First-principles data

We ran DFT-r2SCAN on bismuth niobate [C2/c] and found that its effective hole mass mh* along the direction of largest mass is 5.02 m₀, its splitting between the top two valence bands at the VBM is 0.69 eV, its minimum energy separation to the next conduction band for states near the CBM is 0.39 eV and its minimum VB1–VB2 splitting over states near the VBM is 0.24 eV.